{"compound": "RhRu11", "space_group": "Amm2", "system": "+2.4% biaxial strain in the (010) plane, other dimensions held", "method": "PET-OMat-S (machine-learned potential)", "energy relative to the unstrained structure [meV atom⁻¹]": 34.23, "average in-plane stress (tensile positive) [GPa]": 15.48}